Simulation summary

According to HSE, ZrBrCl in Pnma has a calculated band gap of 1.20 eV.

At the GGA-PBE level, BaCu2O4 in I4_1/a shows a volume of 13.7 Å³ per atom.

At the r²SCAN level, Ti2Si in I4/mcm shows a density of 4.44 g/cm³, an energy above competing phases of -1 meV/atom, a cohesive energy of 5.39 eV/atom and a states at Fermi level of 0.43 per eV per atom.

According to HSEsol, WICl3 in Cmmm has a calculated least direct gap of 0.60 eV, a density of 4.95 g/cm³ and an energy above competing phases of 28 meV/atom.

At the PBE0 level, Ba2HfSiO6 in Fm-3m shows a calculated band gap of 6.51 eV.

According to r²SCAN, ReCoOs2Ir4 in P4/nmm has a formation energy of 0.01 eV per atom.

At the HSE level, tantalum pentabromide in C2/m shows a calculated least direct gap of 2.92 eV.

According to r²SCAN, magnesium tetraphosphide in P2_1/c (element: Cu) has a calculated band gap once filled with Cu of 1.11 eV.

At the HSE level, Rb2CoO3 in Cmme shows a net magnetic moment of 0.00 μB per atom.

At the HSE level, Ba2Ag4PbS5 in R-3m shows a formation energy of -0.93 eV per atom.

At the r2SCAN+U level, manganese(III) fluoride in C222_1 shows a formation energy of -2.75 eV per atom. When MnF3 (C2/c) is measured, the formation enthalpy is -1071 kJ/mol, or -2.775 eV/atom (298.15 K).

At the r²SCAN level, sodium hexafluorophosphate in R-3 shows a calculated band gap of 8.65 eV.

According to r²SCAN, SrLaFeO4 in I4mm has a net magnetic moment of 0.00 μB per atom.

According to r2SCAN+rVV10, LiMgAs in F-43m has a formation energy of -0.89 eV per atom.

At the r²SCAN level, YCuTe2 in P2/m shows a volume of 28.1 Å³ per atom.

According to r²SCAN, cupric oxide in P6_222 has a net magnetic moment of 0.00 μB per atom.

According to r2SCAN+U, clinopyroxene NaFeGe2O6 has a spin polarisation of a current along its best direction of 0.0 %, a largest altermagnetic splitting of 0.00 eV and a mean altermagnetic splitting of 0.000 eV.

At the DD-r2SCANH level, LiAlSiO4 in Pc shows an excess of the least direct gap over the band gap by DD-r2SCANH of 0.10 eV.

According to r²SCAN, MgMn2Pd4Sb in P4/mmm has a net magnetic moment of 0.00 μB per atom.

According to r2SCAN+rVV10, Sr(OH)F in P1 has a net magnetic moment of 0.00 μB per atom.

According to r²SCAN, Hf2FeSi2 in C2/m has a formation energy of -0.75 eV per atom.

At the r²SCAN level, ThRhSi in I4_1md shows a volume of 20.8 Å³ per atom.

According to r2SCAN+rVV10, CsAuTiTeSe2 in Cmcm (remark: the magnetic order is undecided) has a largest atomic moment of 0.31 μB, a magnetisation of 0.00 T, a size of the spin polarisation at Fermi level of 0.0 % and a lead of parallel spins over the best other order of -3 meV per magnetic atom.

At the GGA-PBE level, potassium hexafluoronickelate(IV) in Fm-3m shows a density of 2.91 g/cm³, an energy above competing phases of -116 meV/atom and a cohesive energy of 3.72 eV/atom.